First-principles data

| Compound | System | Theory | Remark | Result |
|---|---|---|---|---|
| Si-H oxidation in SiH2(SiH3)-H by ethaneperoxoic acid with HF in water (Si cluster model) | +3 explicit H2O, [preassociated etchant] = 1 M, one-step oxidation | ωB97M-V/SMD//B3LYP-D4 | this method missed its lab check | G_rel of the reactant complex (RC) at 25 °C, with the infinitely separated reactants set to zero 28.8 kJ mol⁻¹; transition-state Gibbs free energy relative to separated reactants, Si-O and H-O formation, Si-H and O-O cleavage and H transfer at 25 °C 139.4 kJ mol⁻¹; free energy of the product complex with respect to the isolated reactants at 25 °C -391.3 kJ mol⁻¹ |
| heavily doped Si (Fd-3m) with S substituting for 0.781% of the host atoms (3.9×10²⁰ cm⁻³) | periodic dopants in charge state q = 0, undoped lattice parameters from r2SCAN, w/o SOC | LAK on r²SCAN geometries | not checked against measurements; its carriers are neither clearly free nor bound | calculated eigenvalue gap between occupied and empty bands of the doped system on the k-mesh used 0.043 eV |